{"formula": "ZrPd6Tl", "sg": "P4/mmm, no. 123", "case": "(112)-oriented surface", "xc": "r2SCAN", "surface energy [J m-2]": 1.49}